First-principles data

With DFT-PBEsol, we obtain for Al1 As1 P1 Sb1 [Pmm2] (remark: without LO-TO splitting) a highest Γ-point phonon frequency of 313 cm⁻¹.